First-principles data

Crystal & Space group & System & Functional & Result \\
\hline
trigonal CoNiCuSn$_{2}$ & P3m1, No. 156 & (11$\bar{2}$0) in-plane biaxial strain of +2% & GGA-PBEsol & electronic density of states near the Fermi level (within about 0.2 eV) 0.581 states/eV per atom; strain energy 8.243 meV/atom; average of the two in-plane principal stresses (tension taken as positive) 4.099 GPa \\
K5 P2 Rb1 & P3m1, #156 & - & PET-OMat-S+D3(BJ) (machine-learned potential) & volume per atom 34.8 A^3/atom \\